Calculated properties

Task: estimate the HSE result for Ba2P2S6 in P21/c.
Answer: heat of formation -1.3 eV per atom

Task: estimate the r²SCAN result for Y2Fe2Si2B in C2/m, monoclinic.
Answer: heat of formation -0.6 eV per atom

Task: estimate the r²SCAN result for Y11Al20MoO48 in F222.
Answer: heat of formation -3.5 eV per atom

Q: What does r²SCAN+rVV10 give for Ba2SnTe3 in Pnma, orthorhombic?
A: The heat of formation is -1.3 eV per atom.

Q: What does r²SCAN give for Na3La2(BO3)3 in Amm2, orthorhombic?
A: The heat of formation is -2.9 eV per atom.

Task: estimate the r²SCAN result for Heusler MgNi2In in Fm-3m.
Answer: heat of formation -0.2 eV per atom

Task: estimate the r²SCAN result for RhHf7O16 in P1, triclinic.
Answer: heat of formation -3.4 eV per atom

Q: What does r²SCAN give for Hf4CN in I41md?
A: The heat of formation is -1.0 eV per atom.